{"formula": "diffusion of fluorine in bulk tungsten", "xc": "DFT (r2SCAN)", "remark": "this method missed its lab check", "interstitial F hop barrier [eV]": 0.37}